Calculated properties

reaction Ru(Me-amd)2(CO)2* → Ru(Me-amd)(CO)2* + Me-amd* on Ru(10-15) precovered with 5.9 Al per nm², 1.69 nm² cell, Me-amd: N,N'-dimethylacetamidinate by harmonic transition-state theory on RPBE//rev-vdW-DF2 (remark: DFT didn't follow the whole path; may be too fast, as any rise to the separated fragments isn't counted) → log10 k$_{f}$(200 °C) in s⁻¹ 13.0, log10 k$_{f}$(300 °C) in s⁻¹ 13.1, log10 k$_{f}$(400 °C) in s⁻¹ 13.1, log₁₀ of the surface reaction probability per collision from the gas phase at 300 °C -3.2
elementary step CH$_{3}$CH$_{2}$OH* → CH$_{2}$CH$_{2}$OH* + H* on the Ir(111) surface precovered by 2.5 Me-amd nm⁻², 1.61 nm² cell, Me-amd: N,N'-dimethylacetamidinate by harmonic transition-state theory on optB88-vdW//rev-vdW-DF2 (remark: the same calculation in rev-vdW-DF2 missed its lab check on clean surfaces' barriers) → log10 k$_{f}$(200 °C) in s⁻¹ 0.9, log10 k$_{f}$(300 °C) in s⁻¹ 2.8, log10 k$_{f}$(400 °C) in s⁻¹ 4.2, log10 k$_{b}$ (s⁻¹ per site, unit coverages) at 300 °C 5.8
reaction Rh(acac)(cod)* → Rh(CH3C(O)CHC(CH2)O)(cod)* + H* on Rh(111) precovered with 10.2 Si per nm², 1.57 nm² cell, acac: acetylacetonate, cod: 1,5-cyclooctadiene by harmonic transition-state theory on optB88-vdW//rev-vdW-DF2 (remark: the same calculation in rev-vdW-DF2 missed its lab check on clean surfaces' barriers; a bond is so stretched that an adsorbate may be little more than its pieces; an adsorbed state may be short-lived; may be too fast, as any rise to the separated fragments isn't counted) → log10 k$_{f}$(200 °C) in s⁻¹ 0.9, log10 k$_{f}$(300 °C) in s⁻¹ 3.0, log10 k$_{f}$(400 °C) in s⁻¹ 4.5